First-principles data

AlB2-type magnesium diboride (11-20) surface in P6/mmm, film 6.1 angstroms in thickness
functional: vdW-DF-cx
DOS near E$_{F}$ (about ±0.2 eV): 0.292 states/eV per atom

ordered Cd$_{0.5}$Zn$_{0.5}$S in P3m1
functional: MS2
calculated energy gap: 1.78 eV

GaCu$_{2}$Sr (11-20) surface in R-3m, film 4.2 angstroms in thickness
functional: r2SCAN
remark: doubtful: it includes the strain energy of another functional's geometry
surface energy σ: 1.00 J m⁻²

ordered Ge$_{2.5}$Si$_{0.5}$N$_{4}$ in I-4
functional: r2SCAN
length of lattice vector a: 6.769 Å
unit-cell parameter c: 6.713 Å

InGaAlSb3 in Imm2, (010) surface, 6.7 Å film
functional: PBEsol
nearest-neighbor distance averaged over all atoms: 2.698 Å
film thickness (nucleus to nucleus): 5.091 Å
minimum atomic pair distance r$_{min}$: 2.654 Å

PtSeTe in P3m1
functional: PET-MAD-S 1.6 (machine-learned potential)
remark: doubtful: it includes the strain energy of another functional's geometry
heat of formation: -0.43 eV atom⁻¹

spinel cadmium thioaluminate
functional: r²SCAN+rVV10
polycrystalline longitudinal elastic wave velocity v$_{l}$: 6.200 km s⁻¹
isotropic aggregate V$_{S}$: 3.153 km s⁻¹
Debye temperature from elastic constants: 392.0 K

In6Se5S in Cm
functional: r²SCAN+D3(BJ)
mean interlayer spacing ⟨d⟩: 8.399 Å

WNbS$_{4}$ in P-6m2, substitutional Br on the S site (BrS) (next to 3 W), 1/16 substitution
functional: PBE
DOS near E$_{F}$ (about ±0.4 eV): 0.359 states/eV per atom

Al$_{2}$NiLi in Fm-3m
functional: PBE
DOS near E$_{F}$ (about ±0.2 eV): 0.252 states/eV per atom
average Fermi velocity: 9.251 10⁵ m/s

gallium germanium telluride in R-3m, 2D sheet, 1 ML
functional: LDA
cleavage energy: 0.21 J m⁻²

GeBiSbTe4 in R3m, Se substituting for Te (next to 3 Bi), 1 in 16
functional: rev-vdW-DF2
substitution energy E$_{sub}$: -0.21 eV